Simulation summary

formula; space group; system; method; remark; result; measured
monoclinic Rb2TlInO4; P2/m; neutral V_Rb defect (site 2 of 2), 32-atom cell; DFT-r2SCAN; -; "mean outward shift of the defect site's first shell of neighbours 0.060 Å; largest shift of a host atom 0.144 Å"; -
Ca2Ta2O7; Fd-3m; Se substituting for O (next to 2 Ta), 1 in 28; DFT-HSE06; -; "calculated widest gap near the Fermi level 3.031 eV; calculated gap between filled and empty levels 3.031 eV"; -
ScZr2Zn3; P4/mmm; neutral Zn vacancy (next to 4 Sc and 4 Zr), 24-atom cell, from the pure elements; DFT-HSE06; doubtful: it includes the strain energy of another functional's geometry; formation energy 2.05 eV; -
monoclinic CuAgNb2O6; P21; -; r²SCANh; -; calculated band gap 1.50 eV; -
monoclinic ZnVF5; C2/c; -; DFT-PBEsol; -; largest spin moment on one atom 1.587 μB; -
cubic perovskite SrSiO3; -; neutral F_i defect, 40-atom cell; DFT-PBEsol; -; "calculated widest gap near the Fermi level 0.943 eV; calculated gap between filled and empty levels 0.943 eV"; -
monoclinic HfS3; P21/m; Bi_S defect (site 3 of 3), 1 in 24; PET-OMat-S+D3(BJ) (machine-learned potential); -; substitution energy 4.34 eV; -
monoclinic Cd5S2Se3; C2; -; MACE-MPA-0 (machine-learned potential); -; volume 28.6 Å³/atom; -
Al2In2NPAs2; Pmm2; -; DFT-r2SCAN; -; "density 4.725 g/cm³; mean distance to the nearest neighbour 2.270 Å; lattice constant a 3.824 Å; lattice constant b 7.997 Å; lattice constant c 5.498 Å; mean distance from In to its nearest neighbour 2.232 Å"; -
(11-20) trigonal InGa3N2As2 surface; P3m1; 3.6 Å film; HSE03; -; electron affinity 3.33 eV; -
(11-20) rhombohedral Y4Ag2InGa surface; R-3m; 7.7 Å film; DFT-r2SCAN; -; work function 3.73 eV; -
tetragonal Fe2GeSi; P4/mmm; -; DFT-PBEsol; without LO-TO splitting; highest zone-center phonon frequency 406 cm-1; -
CoNiSi4; Pmmn; Ru substituting for Co, 1 in 4; DFT-PBEsol; -; substitution energy 0.82 eV; -
(001) tetragonal CsF2 surface; I4/mmm; 14.2 Å film; vdW-DF3-opt1; doubtful: it includes the strain energy of another functional's geometry; surface energy 0.18 J/m2; -
ScPd4Au3; I4/mmm; (100) surface, 4.1 Å film; SevenNet-0 (machine-learned potential); -; surface energy 1.27 J/m2; -
ZrIn2; -; thin (001)-oriented layer, about 14 Å thick; HISS; -; calculated band gap 0.00 eV; -
monoclinic Na2MgZrSe4; P2/m; neutral V_Zr defect, 32-atom cell; RS-DDH; doubtful: a hybrid seldom loses a moment, so this one has probably kept a false state from its start; "calculated widest gap near the Fermi level 1.547 eV; net spin moment of the cell 0.003 μB; largest spin moment on one atom 0.001 μB"; -
(11-20) trigonal IrNi2Sb6 surface; P-31m; 13.3 Å film; r²SCAN+rVV10; doubtful: it includes the strain energy of another functional's geometry; surface energy 1.31 J/m2; -
(001) tetragonal Sc2Ge surface; P4/nmm; 7.4 Å film; r²SCAN+rVV10; -; work function 3.27 eV; -
(100) monoclinic Pd8AgTe2 surface; C2/m; 13.8 Å film; DFT (LDA); -; calculated band gap 0.00 eV; -
chalcopyrite CdGeAs2; I-42d; Sr substituting for Cd, 1 in 8; DFT-HSE06; -; "calculated widest gap near the Fermi level 0.437 eV; calculated gap between filled and empty levels 0.437 eV"; undoped CdGeAs2 (I-42d): band gap = 0.53 eV (0 K)
tetragonal Ba2CuO2F2; I4/mmm; neutral Ba_Cu defect, 35-atom cell, from the pure elements; r²SCAN+SOC; doubtful: it includes the strain energy of another functional's geometry; formation energy -0.10 eV; -
La4Ge3; I-43d; neutral La interstitial, 28-atom cell; DFT-r2SCAN; doubtful; density of states within about 0.4 eV of the Fermi level 0.548 states/eV per atom; -
(010) monoclinic MgCd3HgTe5 surface; Cm; 6.9 Å film; rMS-RPBEl; doubtful: it includes the strain energy of another functional's geometry; surface energy 0.17 J/m2; -